At the AMSET without the carriers' screening of phonons (r²SCAN's bands fitted to HSE06's, with spin-orbit coupling) level, ordered Sn0.5Ge0.5Se (Cm) (temperature: 900, bands: hse06, carriers: holes, doping: 19) shows a share of polar phonons in the pure crystal's scattering of holes at 900 K of 58 %, a rate at which polar phonons scatter holes in the pure crystal at 900 K of 96.7 per ps, a conductivity with 10¹⁹ holes per cm³ at 900 K by AMSET of 79 S/cm and a Seebeck coefficient with 10¹⁹ holes per cm³ at 900 K by AMSET of 284 μV/K. At the AMSET without the carriers' screening of phonons (r²SCAN's bands fitted to HSE06's, with spin-orbit coupling) level, SnGeSeS (Pmc21) (temperature: 900, bands: hse06, carriers: holes, doping: 19) shows a share of polar phonons in the pure crystal's scattering of holes at 900 K of 85 %, a rate at which polar phonons scatter holes in the pure crystal at 900 K of 264.6 per ps, a conductivity with 10¹⁹ holes per cm³ at 900 K by AMSET of 9 S/cm and a Seebeck coefficient with 10¹⁹ holes per cm³ at 900 K by AMSET of 518 μV/K.